DFT results

pristine W(110), ordered monolayer of the phosphonic acid C10H6F17O3P (R-PO(OH)2 → RPO3H* + ½ H2, R = 1H,1H,2H,2H-perfluorodecyl), 3.54 molecules per nm², 1 per cell
functional: optB88-vdW on rev-vdW-DF2 geometries
remark: not checked against measurements; noisy by about 0.05 eV
work function of the surface without the monolayer: 5.05 eV

gaseous Te(NH2), name: amidotellurium
functional: ωB97M-V//ωB97X-D3(BJ)
remark: not checked against measurements
vertical IP: 8.22 eV
EA (vertical): 1.19 eV
adiabatic electron affinity Eea: 1.54 eV
VDE (anion): 1.66 eV

dissociative electron attachment to gas-phase NO2 yielding NO⁻ + O
functional: B2GP-PLYP-D3(BJ)//ωB97X-D3(BJ)
remark: not checked against measurements
0 K thermochemical threshold energy: 3.05 eV

Si(001)-(2×1) with spectator H adatoms and a single P atom in the closest equivalent top-layer site without a direct bond to the reaction site, reaction Si2H6(g) → SiH3* + SiH3* (dissociative adsorption) at the two atoms of one dimer (bare Si and bare Si), no H on P, 2.36 nm² cell
functional: r2SCAN+rVV10
remark: not checked against measurements
adsorption energy before reaction, E(adsorbed) − E(separated): -0.47 eV
reaction energy relative to the separated reactants: -2.70 eV

amorphous In-Ga-Zn oxide (In:Ga:Zn = 3:1:1)
functional: r2SCAN
remark: a learned potential made the glass
⟨d(In–O)⟩: 2.182 angstrom
⟨d(Ga–O)⟩: 1.900 angstrom
⟨d(Zn–O)⟩: 2.007 angstrom
average coordination number of indium: 5.52
average coordination number of gallium: 4.41
average coordination number of zinc: 4.17

a-InGaZnO4 (cooling rate 3 K/ps), In atom (bonded to 6 O at 2.07 to 2.51 Å), defect-free, quenched sample 2
functional: r2SCAN
remark: such values missed their lab check, which had only other elements; a learned potential made the glass
¹¹⁵In NQCC (C_Q): -273 MHz
asymmetry parameter η of the electric field gradient tensor: 0.63

tetragonal TiAlN2 (space group I41/amd, No. 141), point defect Co_N, an ordered alloy
functional: RPBE on r2SCAN geometries
remark: not checked against measurements
Co impurity formation energy, referenced to bulk Co and N2: 6.42 eV

amorphous InGaZnO_x (In/Ga/Zn molar ratio 1/1/4), O atom (bonded to 2 In, 1 Ga and 1 Zn at 1.88 to 2.34 Å), defect-free, quenched sample 4
functional: r2SCAN
remark: such values missed their lab check; a learned potential made the glass
¹⁷O NMR quadrupolar coupling parameter C_Q: 2.84 MHz
asymmetry parameter η of the electric field gradient tensor: 0.67

amorphous InGaZnO_x (In/Ga/Zn molar ratio 1/1/2), H on metal at an O vacancy holding two H (charge +2)
functional: LAK on r2SCAN geometries
remark: such values missed their lab check, which had only other elements; a learned potential made the glass; some sites include a lasting rearrangement of the glass
²H nuclear quadrupole coupling constant C_Q (mean absolute value, 5 sites): 0.050 MHz
unsigned quadrupolar coupling C_Q of the ²H nucleus, lowest value among 5 sites: 0.034 MHz
largest absolute ²H quadrupole coupling constant C_Q among 5 sites: 0.069 MHz
variability (1 SD) in the magnitude of the ²H QCC (C_Q) across 5 sites: 0.013 MHz

the gas-phase reaction ZrCl3(OEt) → ZrCl3(OH) + C2H4
functional: transition-state theory on PBE0-D3(BJ)
remark: not checked against measurements
log10 of the HPL rate constant k∞ in s⁻¹ at 200 °C: -14.6
log10 of the HPL rate constant k∞ in s⁻¹ at 300 °C: -9.6
log10 of the HPL rate constant k∞ in s⁻¹ at 400 °C: -6.1

gaseous WOI2, name: diiodooxotungsten
functional: ωB97M-V//ωB97X-D3(BJ)
W 5d AO contribution to the excess-electron MO (optimized anion): 73 %
W 6s AO contribution to the excess-electron MO (optimized anion): 24 %
r_rms of the extra electron's orbital in the relaxed anion: 1.6 angstrom

wet-etch step in which HF in water breaks the Si-O bond of the SiO2 cluster model SiF3-OSi(OH)3, 3 further explicit waters, etchant at 1 mol/L, associative path
functional: DLPNO-CCSD(T)/CBS//B3LYP-D4 plus ωB97M-V/SMD solvation
remark: this method missed its lab check
Gibbs free energy barrier at 25 °C (largest rise from the reactants or any preceding minimum): 35.8 kJ/mol
log10 of the reaction rate per bond in 1/s from the Eyring equation at 25 °C with 1 M etchant: 6.5

β-Si3N4, point defect P_Si, charge -1, P relaxed off the site, like an interstitial beside a vacancy, no free-carrier scattering, 1e20 defects/cm³
functional: HSE06 (partly with r2SCAN force constants) + T-matrix and Boltzmann transport
remark: the same calculation in r2SCAN missed its lab check on dopants that give free carriers; the defect's scattering is probably a little low; this method makes the pure crystal's conductivity far too high
mean defect-induced phonon scattering rate at 2 THz: 0.56 ns⁻¹
mean defect-induced phonon scattering rate at 3 THz: 6.8 ns⁻¹
mean defect-induced phonon scattering rate at 4 THz: 9.7 ns⁻¹
mean defect-induced phonon scattering rate at 6 THz: 120 ns⁻¹
mean defect-induced phonon scattering rate at 8 THz: 140 ns⁻¹
mean defect-induced phonon scattering rate at 12 THz: 130 ns⁻¹

gas-phase ion-pair formation e⁻ + SiCl(OEt) → Si(OEt)⁺ + Cl⁻ + e⁻
functional: PBE0-D3(BJ)//ωB97X-D3(BJ)
remark: not checked against measurements
0 K thermochemical threshold energy: 7.31 eV

H loss from adsorbed MoO2(NH2)Cl to give MoO2(NH)Cl* and H* on β-Mo2N(001) with Mo/N termination
functional: harmonic transition-state theory on optB88-vdW//rev-vdW-DF2
remark: the same calculation in rev-vdW-DF2 missed its lab check on barriers; the program warned about an electronic state
log₁₀(k_−1/s⁻¹), reverse step, per site with θ = 1 for each reacting adsorbate, T = 300 °C: 3.3

hydroxylated wz-ZnO(0001) (5.6 μ-OH nm⁻²), adsorbed product of the step O-H* + GaEt3 → O-GaEt2* + C2H6, coverage 0.92 per nm²
functional: r2SCAN on r2SCAN+rVV10 geometries
remark: the slab has an unscreened polarization field; the product may have lower forms
adsorbate-induced vacuum level shift relative to the adsorbate-free surface: 1.05 eV

4H-SiC, F_C–V_C, 4H polytype, charge 0, spin 1/2, on the quasi-cubic site of C and the quasi-cubic site of C, about C1 symmetry, nucleus: Si with 4 C at 1.85 to 1.90 Å, 2.9 Å from the atom with the most spin
functional: PBEsol on HSE06 geometries
remark: the isotropic part lacks core polarization
isotropic part of the ²⁹Si hyperfine tensor: -23.5 MHz
b(²⁹Si) (A∥ = a + 2b): -1.59 MHz

bare Cu(111) surface, RuO4 adsorbed on a full inhibitor layer of 1,2,4-triazole (bound by triazole → C2H2N3* + ½ H2; 5.4 per nm²), less one molecule per cell,, 1.48 nm² cell, gas at 10 Pa
functional: transition-state theory on rev-vdW-DF2//r2SCAN+rVV10
remark: not checked against measurements; the inhibitors move aside, over an unknown barrier; with estimated vibrations
log10 of the equilibrium fractional coverage by the intact molecule at 250 °C, ignoring reactions: 0.0

gas-phase dissociative ionization e⁻ + PH2(NHtBu) → PH2⁺ + NHtBu + 2 e⁻
functional: PBE0-D3(BJ)//ωB97X-D3(BJ)
remark: not checked against measurements
0 K thermochemical threshold energy: 12.94 eV

ion-pair production in the gas phase (e + As(SH)2 → As(SH)⁺ + SH⁻ + e)
functional: CCSD(T)//ωB97X-D3(BJ)
remark: not checked against measurements
0 K thermochemical threshold energy: 8.39 eV

amorphous TiO2 with 4.1 OH per nm², reaction O-H* + HfCp2Me2 → O-Hf(C5H5)2Me* + CH4 (HfCp2Me2 = bis(cyclopentadienyl)dimethylhafnium), 1.46 nm² cell
functional: r2SCAN+rVV10
remark: one patch of a glass that a learned potential made
Hf-O distance of the bond formed in the reaction, in the product geometry: 1.99 angstrom

amorphous HfO2 film surface with an areal OH density of 6.7/nm², reaction Hf(NMe2)4 → HfC8H24N4(H)* (in which the surface's O-H bond parts, with what it took from the surface in brackets; Hf(NMe2)4 = tetrakis(dimethylamido)hafnium) at a full inhibitor layer of (dimethylamino)trimethylsilane (bound by SiMe3(NMe2) + H* → SiC3H9* + C2H7N; 2.5 per nm²), 1.19 nm² cell, gas at 10 Pa
functional: transition-state theory on r2SCAN+rVV10
remark: not checked against measurements; one patch of a glass that a learned potential made; with estimated vibrations
Arrhenius activation energy of the surface reaction starting from the adsorbed state at 250 °C: 0.29 eV
lg(A/s⁻¹) for the forward reaction of the adsorbed reactant, T = 250 °C: 10.8
log10 of the first-order rate constant for reaction of the adsorbed species, in s⁻¹, at 250 °C: 8.0
log10 of the gross forward rate per site in s⁻¹ at 250 °C, not corrected for the reverse reaction: -1.9

an O vacancy in amorphous In-Zn oxide (In:Zn = 1:5), 150-atom sample no. 2
functional: DD-PBE0 + transition-state theory with r2SCAN prefactors
remark: a learned potential made the glass; not checked against measurements; a lower path may be missing
Arrhenius activation energy of the defect diffusivity (q = +2, 100–400 °C): 1.78 eV
log10 of the Arrhenius prefactor of the diffusivity in cm²/s for charge +2 between 100 and 400 °C: -0.3

bimolecular gas-phase insertion step SiCl2 + Ga(CH3)3 → Ga(SiCl2CH3)(CH3)2
functional: r2SCAN-D4//ωB97X-D3(BJ)
enthalpy of reaction at 298 K: -192.3 kJ/mol

the reaction SiH3I* → SiH2I* + H* on Si-terminated TiSi(210) (axes b < c < a)
functional: rev-vdW-DF2
remark: it probably has a faster way to split
r(Si···H) of the scissile bond in the transition structure: 1.96 angstrom
ν‡ (magnitude of the imaginary frequency, fixed slab): 567 cm^-1
net Bader charge of the adsorbate at the transition state: -0.87 e
ΔZPE‡ (forward): -0.07 eV

amorphous SiO2 film surface with an areal OH density of 4.1/nm², reaction O-H* + Ru(tmm)(CO)3 → O-Ru(CO)3(tmm·H)* (Ru(tmm)(CO)3 = tricarbonyl(trimethylenemethane)ruthenium) at a full inhibitor layer of trimethoxy(phenyl)silane (bound by SiPh(OMe)3 + H* → SiC8H11O2* + CH4O; 2.1 per nm²), less one molecule per cell,, 1.45 nm² cell, gas at 10 Pa
functional: transition-state theory on HSE06-D3(BJ)//r2SCAN+rVV10
remark: not checked against measurements; from a constrained structure, not a true saddle; one patch of a glass that a learned potential made; the reference layer relaxed to a lower form; the slab has a lower form; with estimated vibrations
Arrhenius activation energy of the surface reaction starting from the adsorbed state at 250 °C: 1.62 eV
log10 of the first-order rate constant for reaction of the adsorbed species, in s⁻¹, at 250 °C: -3.7
log10 of the rate constant of the reverse reaction in s⁻¹ at 250 °C: -0.1
log10 of the gross forward rate per site in s⁻¹ at 250 °C, not corrected for the reverse reaction: -10.1

bixbyite In2O3 (space group Ia-3, No. 206), point defect O_i, charge +1, spin 1/2, about C1 symmetry, nucleus: In with 6 O at 2.13 to 2.25 Å, 4.85 Å from the atom with the most spin
functional: HSE06
e²Qq/h of ¹¹⁵In: -76.4 MHz
ηQ: 0.70
Voronoi spin population of the atom: 0.000 electrons

an adatom of Ti on free-standing monolayer 2H-WTe2
functional: dielectric-dependent range-separated hybrid r2SCAN
remark: a charge is only barely stable; such values missed their lab check
charge-state transition level (2+/+) referenced to the VBM: 0.02 eV
charge-state transition level (2+/+) under the CBM: 1.88 eV
(+2/+1) transition level referenced to vacuum: -5.18 eV

F-terminated m-ZrO2(-111) (18.0 F nm⁻²), reaction ZrBr* + F* + SiBr4(g) → ZrBr2* + SiFBr3(g) at a top Zr atom (originally bonded to already come out onto the surface, 6.4 Å from its site, and has 6 F), in a rebuilt form of the surface, 1.33 nm² cell
functional: r2SCAN+rVV10
remark: not checked against measurements; a state may be metastable; the surface has many rebuilt forms, and lower ones may exist; the surface is metastable, as it has a lower form
ΔE of ligand uptake: -0.31 eV

AbA/CaC/AbA-stacked 3-layer H-MoTe2, sites lettered from the bottom, anions in capitals, doped by two symmetric gates, carriers at 300 K, atoms held fixed
functional: LDA
remark: not checked against measurements; rough if the carriers fill a light pocket
EF − EV at p = 3×10¹³ cm⁻²: 26 meV
EF − EV at p = 1×10¹³ cm⁻²: 52 meV
EF − EV at p = 0.3×10¹³ cm⁻²: 83 meV
Fermi-level offset EF − Ec at an n-type sheet carrier concentration of 0.3×10¹³ cm⁻²: -72 meV
Fermi-level offset EF − Ec at an n-type sheet carrier concentration of 1×10¹³ cm⁻²: -39 meV
Fermi-level offset EF − Ec at an n-type sheet carrier concentration of 3×10¹³ cm⁻²: -4 meV

the first transition state in the aqueous cleavage of the Si-C bond of SiF3-CH3 (a cluster model of a low-k organosilicate) by HF, 1 further explicit water, etchant at 1 mol/L, associative path; at this point: Si-F forms and H transfer
functional: ωB97M-V/SMD//B3LYP-D4
Si-C Wiberg bond order (bond to the leaving group): 0.82
IAO-derived charge of the silicon center: 1.97 e
IAO atomic charge on the departing C atom: -0.94 e
WBI of the forming Si–F bond: 0.27

dissociation of adsorbed cyclo[CH(CH2CH3)CH2CH2CH2CH2CH2] into cyclo[C(CH2CH3)CH2CH2CH2CH2CH2]* and H* on Ru(0001)
functional: RPBE//rev-vdW-DF2
remark: the reactant is unbound in this method, so this means little
ETS − EIS, with the adsorbed reactant as initial state: 1.28 eV